r2SCAN gives the vacancy-silicon pair (V_Hf–Si_Hf) in ferroelectric orthorhombic hafnia (remark: the host may rearrange around Si_Hf–v_Hf(0); v_Hf(0) can rearrange into a lower defect; the host may rearrange around v_Hf(0); v_Hf can rearrange into a lower defect) an association energy for Si_Hf^0 + V_Hf^0 → (Si_Hf–V_Hf)^0 (> 0 is attractive) of 1.27 eV.